DFT results

cubic Mo (Im-3m), interstitial carbon atom paired with a substitutional phosphorus atom on the molybdenum site, 108-atom host supercell by PBEsol on rescaled r2SCAN geometries (remark: not checked against measurements; the interaction reaches far, so further shells and periodic images may matter; only an order of magnitude, with no vibrational entropy) -> log₁₀ Keq for the pairing reaction X + Y ⇌ XY at 100 °C (dilute limit, concentrations normalized per host atom) 12.3, log₁₀ Keq for the pairing reaction X + Y ⇌ XY at 400 °C (dilute limit, concentrations normalized per host atom) 6.9